First-principles data

compound & space group & system & functional & mean distance to the nearest neighbour [Å] & distance between the film's outermost nuclei [Å] & shortest distance between two atoms [Å] \\
\hline
(100) orthorhombic AuCuZn$_2$ surface & Pmmn, #59 & thickness t = 8.8 Å & r2SCAN & 2.633 & 6.834 & 2.613 \\